First-principles data

In3Ga3P3SbAs2 in Cm / PET-OMAD-S (machine-learned potential) / formation energy from the elements -0.18 eV/atom
Ga2Al2N2AsP in P2 / DFT (PBE) / formation energy from the elements -0.39 eV/atom
HfZrTiN3 in Imm2 / DFT (PBEsol) / formation energy from the elements -1.88 eV/atom
Ir3Co7 in P3m1 / optB88-vdW (remark: doubtful: it includes the strain energy of another functional's geometry) / formation energy from the elements 0.09 eV/atom
ZrNbC2 in R-3m / SevenNet-0 (machine-learned potential) / formation energy from the elements -0.74 eV/atom
Al3GaSb3Bi in Pmm2 / PBE+D3(BJ) (remark: doubtful: it includes the strain energy of another functional's geometry) / formation energy from the elements -0.03 eV/atom
TiFeCo2 in Fm-3m / DFT (r2SCAN) (remark: doubtful: it includes the strain energy of another functional's geometry) / formation energy from the elements -0.30 eV/atom
KLaC2O6 in Pmn21 / PBE+D3(BJ) (remark: doubtful: it includes the strain energy of another functional's geometry) / formation energy from the elements -2.22 eV/atom
TaMo3S5Se3 in P3m1 / DFT (PBEsol) (remark: doubtful: it includes the strain energy of another functional's geometry) / formation energy from the elements -0.90 eV/atom
Ga4PN3 in P3m1 / DFT (r2SCAN) (remark: doubtful: it includes the strain energy of another functional's geometry) / formation energy from the elements -0.42 eV/atom
Ag3Cr3Se2STe3 in Cm / PET-OMat-S (machine-learned potential) / formation energy from the elements -0.25 eV/atom
La2TeI2 in R-3m, sheet, 1-layer / PET-OMat-S (machine-learned potential) (remark: doubtful: it includes the strain energy of another functional's geometry) / formation energy from the elements -1.60 eV/atom